Simulation summary

| Crystal | Symmetry | Case | Functional | Remark | Result |
|---|---|---|---|---|---|
| gaseous PO(OH)⁻ | - | doublet, anion of: hydroxooxophosphorus | ωB97X-D3(BJ) | - | harmonic frequency ω_1 (of 6 modes, lowest first) 250 1/cm; harmonic frequency ω_2 (of 6 modes, lowest first) 360 1/cm; harmonic frequency ω_3 (of 6 modes, lowest first) 673 1/cm; harmonic frequency ω_4 (of 6 modes, lowest first) 978 1/cm; harmonic frequency ω_5 (of 6 modes, lowest first) 1102 1/cm; harmonic frequency ω_6 (of 6 modes, lowest first) 3815 1/cm |
| zinc-blende SiC (3C, F-43m) with 6.25% As substitution on the C sublattice (3.0×10²¹ dopants/cm³) | - | regularly spaced neutral dopants, constrained to the pristine r2SCAN cell, no SO coupling | TASK on r2SCAN geometries | not checked against measurements; the Fermi level is uncertain | Fermi energy measured from the bottom of the conduction band 0.846 eV |
| amorphous SiO₂ containing one OH for every six silicon atoms (simulated as Si₃₆O₇₅H₆) | - | one CH4 molecule | transition-state theory on PBE0-D3(BJ) on r2SCAN+rVV10 geometries | not checked against measurements; the glass is a bond-switching model; uncertain by an order of magnitude or more; a real film may be far more permeable; in some cells counted from a lower form of the glass, or a lower path may be missing | log10 of the permeability coefficient in mol/(m·s·Pa) at infinite dilution and 25 °C, median over 5 simulation cells -31.3; log10 of the permeability coefficient in mol/(m·s·Pa) at infinite dilution and 200 °C, median over 5 simulation cells -25.1; log10 of the permeability coefficient in mol/(m·s·Pa) at infinite dilution and 400 °C, median over 5 simulation cells -21.9 |
| hydroxylated (0001) face of wurtzite-phase ZnO with bridging OH at an areal density of 5.6 nm⁻² | - | band of the antisymmetric Mo-O stretch of O bonded to Mo and Zn (one mode per cell) at the reacting site after the step O-H* + MoO2Cl2 → O-MoO2Cl* + HCl, A_cell = 1.1 nm² | PBEsol | the slab has an unscreened polarization field; the product may have lower forms | average length of the stretching bonds 1.787 Å |
| germanium–antimony neutral-atom pair in isolation | - | pair energy minus the sum of the isolated-atom energies, lowest state found | scalar-relativistic LDA | not checked against measurements | interaction potential at an internuclear distance of 0.3 Å 9813.6 eV; interaction potential at an internuclear distance of 0.35 Å 6613.0 eV; interaction potential at an internuclear distance of 0.4 Å 4670.8 eV; interaction potential at an internuclear distance of 0.45 Å 3297.4 eV; interaction potential at an internuclear distance of 0.5 Å 2357.2 eV; interaction potential at an internuclear distance of 0.6 Å 1306.3 eV |
| electron-impact polar dissociation of NbO gas to O⁻ + Nb⁺ | - | - | B2GP-PLYP-D3(BJ)//ωB97X-D3(BJ) | not checked against measurements; an atom's spin-orbit lowering may be too small | Eth (thermochemical, 0 K) 13.09 eV |
| clean (0001) facet of Ru | - | reaction [C6H17N2Si]* + Ru(chd)(CO)3 → [C6H17N2Si]Ru(chd)(CO)2* + CO (Ru(chd)(CO)3 = tricarbonyl(1,3-cyclohexadiene)ruthenium) at a full inhibitor layer of bis(dimethylamino)dimethylsilane (bound by SiMe2(NMe2)2 → SiC6H17N2* + ½ H2; 1.9 per nm²), slab cell with a surface area of 1.57 nm² | r2SCAN+rVV10 | not checked against measurements; a spectator ligand has slipped on or left its metal; from a constrained structure, not a true saddle; the true top may be higher | transition-state energy relative to the separated reactants 1.43 eV; activation energy from the adsorbed state 2.03 eV |
| transition state of the gas-phase reaction Si(CH3)2(N(CH3)2)2 + SiH3OH → Si(CH3)2(OSiH3)(N(CH3)2) + HN(CH3)2 | - | singlet path; second reactant: a molecular model of a lone silanol, in its smallest model; surface modeled: silica | ωB97X-D3(BJ) | - | absolute value of the imaginary frequency 132 1/cm; net Hirshfeld charge on the first reactant moiety 0.37 e |
| tetragonal (P42/nmc) phase of ZrO₂ doped with Sr on 3.12% of cation sites, with 1.56% of the O sites vacant for charge compensation | - | Zr₃₁SrO₆₃ SQS supercell, one configuration, matched to the polar phase's (111) plane at -1% biaxial strain, own lowest-energy orientation | LDA | not checked against measurements | pseudocubic short-axis length 5.041 Å; intermediate-length cell edge in the pseudocubic setting 5.042 Å; maximum pseudocubic lattice parameter 5.118 Å |
| a-InGaZnO (In:Ga:Zn = 2:2:1) | - | H atom (of a hydroxyl; nearest O at 0.984 and 1.87 Å; its O has Ga at 1.94 Å (which has 4 O), In at 2.23 Å (6 O), In at 2.36 Å (6 O)) at interstitial H (charge -1; as a hydroxyl; nearest metals Ga at 2.6 Å, In at 2.6 Å, Ga at 2.6 Å, In at 2.7 Å and Ga at 3.1 Å) | LAK on r2SCAN geometries | such values missed their lab check, which had only other elements; a learned potential made the glass; it may ionize in a larger cell; metals trap two of the electrons, and in HSE06 such forms are almost never as stable as charge +1 | ²H QCC (C_Q) 0.239 MHz; ηQ 0.06 |
| monoclinic hafnia | No. 14 | Sn_Hf–F_O complex, net charge -1, at the O lattice position having 3 Hf atoms 2.04 to 2.14 Å away | r2SCAN | - | ⟨q_Bader⟩ over 3 O atoms at 2.4 Å from the defect centre -1.31 e; QTAIM charge of a single Hf atom 2.8 Å away from the defect centre 2.65 e; QTAIM charge of a single O atom 2.9 Å away from the defect centre -1.34 e; QTAIM charge of a single Hf atom 3.1 Å away from the defect centre 2.64 e; ⟨q_Bader⟩ over 2 O atoms at 3.1 Å from the defect centre -1.31 e; QTAIM charge of a single O atom 3.2 Å away from the defect centre -1.36 e |
| the gas-phase ion-pair formation e⁻ + ZrF2Cl → ZrFCl⁺ + F⁻ + e⁻ | - | - | B2GP-PLYP-D3(BJ)//ωB97X-D3(BJ) | not checked against measurements | Eth (thermochemical, 0 K) 10.76 eV |